DFT results

According to r2SCAN+rVV10, the reaction Si-N + HCl → Si-Cl + H-N of one molecule with one Si-N bond in Si₄O₅N₂ glass (at one 1.71 Å bond picked as typical, with the attacked Si bonded to 1 O and 3 N, and the leaving N to 3 Si at angles of 113° and 119° to the bond, with the molecule beside it, before it reacts) (remark: a learned potential made the glass) has a d(Si–N) between the attacked and leaving atoms of 1.72 Å, a distance between the attacked Si and the Cl of the molecule of 3.82 Å, a distance d(Cl–H) between the molecule's Cl and the H being transferred of 1.31 Å and a r(leaving N···transferred H) of 3.50 Å.

According to r2SCAN+rVV10, the reaction Si-N + CH3OH → Si-OCH3 + H-N of one molecule with one Si-N bond in amorphous SiBCN (hydrogen content 8 at.%, cell composition Si₂₈B₂₄N₅₄C₈H₁₀) (at one 1.84 Å bond picked for a low transition state and for a low product, with the attacked Si bonded to 4 N, and the leaving N to 3 Si at angles of 108° and 129° to the bond, with the molecule beside it, before it reacts) (remark: the glass is a bond-switching model) has a d(Si–N) between the attacked and leaving atoms of 1.88 Å, a distance between the attacked Si and the O of the molecule of 1.98 Å, a distance d(O–H) between the molecule's O and the H being transferred of 0.97 Å and a r(leaving N···transferred H) of 2.57 Å.